| formula | space group | case | theory | result |
|---|---|---|---|---|
| ordered Mg$_{0.5}$Zn$_{0.5}$O (11-20) | P3m1 | film thickness 4.9 Å | r²SCAN | E$_{surf}$ 1.38 J/m2 |
| AgO | P42/mmc | (101) surface, 8.3 Å film | PBE | WF 5.39 eV |
| TaWCN | Pmm2 | Si substituting for C (next to 2 Ta and 4 W), 25% Si | PBEsol | lattice parameter a 2.902 Å; lattice constant b 2.959 Å; c 10.38 Å; average distance from the dopant site to its 6 nearest neighbors 2.346 Å; ΔV/V (per-atom volumes) 6.144 % |
| CuInS$_2$ (copper indium sulfide) | P6$_3$/mmc | (11-20) surface, film thickness 7.9 Å | PBE | E$_{surf}$ 0.17 J/m2 |